compound; symmetry; system; theory; result
Y2GaTe; Cmcm; (001) face, 8.2 Å film; DFT-PBEsol; N(E) within ~0.2 eV of EF 0.847 states/eV per atom
Pd3AuIn; Cmcm; (100) face, 9.2 Å film; r2SCAN+SOC; N(E) within ~0.2 eV of EF 0.500 states/eV per atom
HfRhAs; P-62m; (10-10) face, 22.9 Å film; DFT-HSE06; N(E) within ~0.2 eV of EF 0.284 states/eV per atom
MoGeSi; P4/mmm; (110) face, 4.6 Å film; DFT-HSE06; N(E) within ~0.2 eV of EF 0.403 states/eV per atom
AuSnSb2; Cmmm; -; DFT (LDA); "N(E) within ~0.2 eV of EF 0.470 states/eV per atom; avg. Fermi velocity vF 9.143 10⁵ m/s"
ScMoB2; Amm2; -; DFT-PBEsol; "N(E) within ~0.2 eV of EF 0.375 states/eV per atom; avg. Fermi velocity vF 4.319 10⁵ m/s; shear modulus (VRH average) 171.5 GPa; aggregate Young's modulus Y (VRH) 404.9 GPa; ν_VRH 0.180; longitudinal wave speed cL in a polycrystal 8.530 km/s"
Mn5Ni; P-62m; (10-10) face, 3.7 Å film; DFT-r2SCAN; N(E) within ~0.2 eV of EF 1.502 states/eV per atom
corundum-type V2O3; R-3c; (10-11) face, 7.9 Å film; DFT-PBEsol; "N(E) within ~0.2 eV of EF 0.507 states/eV per atom; DOS spin polarization near EF 21.70 %; maximum atom-resolved spin moment 0.384 Bohr magnetons"